Calculated properties

ordered Na₀.₇₅Li₀.₂₅CuO in No. 44 by DFT (PBEsol) → average nearest-neighbor distance around Na (CN = 4) 2.317 Å